Calculated properties

Q: What does SevenNet-0 (machine-learned potential) give for Sb (elemental antimony) (P63/mmc)?
A: The E − E(Pm-3m) is 238.5 meV per atom.

Task: estimate the DFT-LDA result for ilmenite-type sodium metaniobate (remark: doubtful: it includes the strain energy of another functional's geometry).
Answer: E − E(Pm-3m) -17.72 meV per atom

Task: estimate the r2SCAN meta-GGA result for white tin (elemental tin) (remark: doubtful).
Answer: E − E(Pm-3m) -36.81 meV per atom

Task: estimate the DFT (PBE) result for PbZrO3 (lead(II) zirconate) (Pnma).
Answer: E − E(Pm-3m) -40.36 meV per atom

Q: What does DFT (PBEsol) give for tetragonal strontium tin oxide (I4/mcm)?
A: The E − E(Pm-3m) is -35.14 meV per atom.

Task: estimate the MACE-MPA-0+D3(BJ) (machine-learned potential) result for cubic perovskite barium metatitanate (started as Pmmm).
Answer: E − E(Pm-3m) 0.00 meV per atom

Task: estimate the DFT (PBE) result for YAP (yttrium monoaluminate) (remark: doubtful: it includes the strain energy of another functional's geometry).
Answer: E − E(Pm-3m) -149.8 meV per atom

Q: What does r2SCAN meta-GGA give for orthorhombic barium lead oxide (started as Imma) (remark: doubtful: it includes the strain energy of another functional's geometry)?
A: The E − E(Pm-3m) is -20.23 meV per atom.

Q: What does MS2 give for cubic lead(II) titanate (Pm-3m) (started as Pmmm) (remark: doubtful: it includes the strain energy of another functional's geometry)?
A: The E − E(Pm-3m) is -0.04 meV per atom.

Task: estimate the r2SCAN meta-GGA result for CsPbCl3 (Pnma) (remark: doubtful: it includes the strain energy of another functional's geometry).
Answer: E − E(Pm-3m) 0.21 meV per atom